Compound	Symmetry	System	Functional	Remark	Result
clean Cu(111) surface	-	reacted SnBr4 (split into Br2Sn (on Cu) and 2 × Br (on Cu)), adsorbed at a surface density of 1.14 × 10¹⁴ per cm²	r2SCAN on r2SCAN+rVV10 geometries	other products may be lower	work function with the adsorbate 4.70 eV
aqueous [GeCl3(OH)2]⁻	-	trigonal bipyramidal, singlet	B3LYP-D4/C-PCM with no outer waters	-	O-H bond length of the most positive H 0.973 Å; zero-point energy 81.4 kJ/mol; coordination number of Ge 5
missing O atom near the interface of amorphous Al$_2$O$_3$ with amorphous InGaZn$_4$O$_7$	-	d = 1.0 Å from interface 1 into a-InGaZn$_4$O$_7$, first shell 1 Al / 2 Ga / 1 Zn	HSE06	one site in one model	net spin moment (charge state +1) 1 μB; shortest distance across the vacancy, Ga-Ga (charge state +1) 4.19 Å; largest Hirshfeld spin of one atom, on Ga (charge state +1) 0.44 μB
m-hafnium dioxide	-	nitrogen incorporated on the oxygen sublattice (N$_\text{O}$), at the 4e position, surrounded by 3 hafnium and 1 oxygen atoms averaging 2.19 Å away	DD-RSH-CAM	this method missed its lab check on levels	emission width at 300 K (electron capture at charge 0) 0.68 eV
amorphous SiO2 on amorphous InGaZnO4 (model 2)	-	added F atom (bonded to 1 Ga at 1.86 Å and 1 Zn at 2.06 Å with an angle of 126°; 3.9 Å into the amorphous InGaZnO4 from the interface) at an O vacancy with added 2 F (charge 0; 2.9 Å into the amorphous InGaZnO4 from the interface) in a stack	PBEsol ΔSCF on HSE06 geometries	atoms' shifts narrowly missed their lab check; one small model of the interface; includes a wider rearrangement of the stack	core-level F 1s binding energy (from the valence band maximum of amorphous InGaZnO4, calibrated to one measured line) 683.53 eV
Ta3N5	Cmcm	interstitial Al, with chemical potentials relative to the elements of -2.24 eV for Al	r2SCAN with HSE06 band edges + a hydrogenic model with r2SCAN's band mass	a lower state may be missing; not checked against measurements	formation energy with Fermi level at valence band top (charge +2) -0.71 eV; formation energy with Fermi level at valence band top (charge +1) 1.55 eV; formation energy with Fermi level at valence band top (charge 0) 3.82 eV
vapor-phase elimination of atomic I from CBrI$_2$ to give CBrI	-	-	CCSD(T)//ωB97X-D3(BJ)	not checked against measurements	bond dissociation energy at 0 K 1.74 eV
the aqueous half-reaction [Cr(OH)2(H2O)4]⁺ + e⁻ ⇌ [Cr(OH)2(H2O)3] + H2O	-	-	ωB97M-V/SMD//B3LYP-D4 with no outer waters and a literature proton hydration energy	this method missed its lab check; the method's mean absolute error on like measurements is 0.49 V	standard reduction potential vs SHE -0.66 V